Computed values

niobium nitride in Fm-3m, No. 225, pulled along [111] under a steady isostatic pressure of 4 GPa, otherwise free to deform, stress and strain zeroed after pressurization by r²SCAN (remark: in r2SCAN the structure is unstable, or nearly so, even before it's strained) → lateral strain normal to both the tensile axis and [1-10] at 60% elongation -9.8 %
platinum dialuminide in Fm-3m, No. 225, fluorite structure, [111] tension at a constant hydrostatic pressure of 4 GPa, other stress components relaxed, stress and strain relative to the hydrostatic state by r²SCAN (remark: past the first instability in r2SCAN) → ε<sub>trans</sub> along [1-10] at ε<sub>axial</sub> = +15% -5.4 %, ε<sub>trans</sub> along [1-10] at ε<sub>axial</sub> = +17.5% -6.2 %, ε<sub>trans</sub> along [1-10] at ε<sub>axial</sub> = +20% -7.0 %, ε<sub>trans</sub> along [1-10] at ε<sub>axial</sub> = +22.5% -7.6 %, ε<sub>trans</sub> along [1-10] at ε<sub>axial</sub> = +25% -8.1 %, ε<sub>trans</sub> along [1-10] at ε<sub>axial</sub> = +27.5% -8.6 %
gallium antimonide in F-43m, No. 216, stretched along [110], otherwise unconstrained by r²SCAN → lateral strain normal to both the tensile axis and [001] at 1% elongation 0.0 %, lateral strain normal to both the tensile axis and [001] at 2.5% elongation 0.0 %, lateral strain normal to both the tensile axis and [001] at 5% elongation -0.1 %, lateral strain normal to both the tensile axis and [001] at 7.5% elongation -0.1 %, lateral strain normal to both the tensile axis and [001] at 10% elongation 0.0 %, lateral strain normal to both the tensile axis and [001] at 12.5% elongation 0.0 %
rhenium in P6<sub>3</sub>/mmc, No. 194, stretched along [0001], otherwise unconstrained by r²SCAN (remark: in r2SCAN the structure is unstable, or nearly so, even before it's strained) → ε<sub>trans</sub> along [2-1-10] at ε<sub>axial</sub> = +1% -0.2 %, ε<sub>trans</sub> along [2-1-10] at ε<sub>axial</sub> = +2.5% -0.5 %, ε<sub>trans</sub> along [2-1-10] at ε<sub>axial</sub> = +5% -1.0 %, ε<sub>trans</sub> along [2-1-10] at ε<sub>axial</sub> = +7.5% -1.4 %, ε<sub>trans</sub> along [2-1-10] at ε<sub>axial</sub> = +10% -1.8 %, ε<sub>trans</sub> along [2-1-10] at ε<sub>axial</sub> = +12.5% -2.2 %
zinc sulfide in F-43m, No. 216, stretched along [111], otherwise unconstrained by r²SCAN → ε<sub>trans</sub> along [1-10] at ε<sub>axial</sub> = +1% -0.2 %, ε<sub>trans</sub> along [1-10] at ε<sub>axial</sub> = +2.5% -0.6 %, ε<sub>trans</sub> along [1-10] at ε<sub>axial</sub> = +5% -1.1 %, ε<sub>trans</sub> along [1-10] at ε<sub>axial</sub> = +7.5% -1.5 %, ε<sub>trans</sub> along [1-10] at ε<sub>axial</sub> = +10% -1.8 %, ε<sub>trans</sub> along [1-10] at ε<sub>axial</sub> = +12.5% -2.0 %
Co in Fm-3m, in tension along [111], other stresses relaxed by GGA-PBEsol (remark: past the first instability in PBEsol) → lateral strain normal to both the tensile axis and [1-10] at 27.5% elongation -3.1 %, lateral strain normal to both the tensile axis and [1-10] at 30% elongation -3.3 %, lateral strain normal to both the tensile axis and [1-10] at 32.5% elongation -3.4 %
ruthenium in Fm-3m, No. 225, stretched along [210], otherwise unconstrained by r²SCAN (remark: past the first instability in r2SCAN) → lateral strain normal to both the tensile axis and [001] at 20% elongation -1.7 %
copper in Fm-3m, No. 225, ordered alloy with zirconium at a site fraction x = 1/16 on the copper sublattice, neutral Cu<sub>15</sub>Zr cell of space group Fmmm, uniaxial tension along [110], other stress components relaxed by r²SCAN → ε<sub>trans</sub> along [001] at ε<sub>axial</sub> = +7.5% -8.1 %, ε<sub>trans</sub> along [001] at ε<sub>axial</sub> = +10% -13.3 %
molybdenum in Im-3m, No. 229, ordered alloy with nickel at a site fraction x = 1/16 on the molybdenum sublattice, Mo<sub>15</sub>Ni (Pm-3m), neutral cell, [100] uniaxial tension with lateral and shear stresses relaxed by r²SCAN → ε<sub>trans</sub> along [010] at ε<sub>axial</sub> = +1% -0.3 %, ε<sub>trans</sub> along [010] at ε<sub>axial</sub> = +2.5% -0.7 %, ε<sub>trans</sub> along [010] at ε<sub>axial</sub> = +5% -1.4 %, ε<sub>trans</sub> along [010] at ε<sub>axial</sub> = +7.5% -2.1 %, ε<sub>trans</sub> along [010] at ε<sub>axial</sub> = +10% -2.8 %, ε<sub>trans</sub> along [010] at ε<sub>axial</sub> = +11.2% -3.2 %
magnesium aluminate in Fd-3m, No. 227, spinel, uniaxial-stress tension along [100] by r²SCAN → ε<sub>trans</sub> along [010] at ε<sub>axial</sub> = +15% -4.0 %
niobium trialuminide in I4/mmm, No. 139, D0₂₂ type, tensile loading along [001] superimposed on 4 GPa hydrostatic pressure held fixed, remaining stresses relaxed, stress and strain referred to the pressurized reference state by r²SCAN (remark: past the first instability in r2SCAN) → lateral strain normal to both the tensile axis and [100] at 32.5% elongation -2.2 %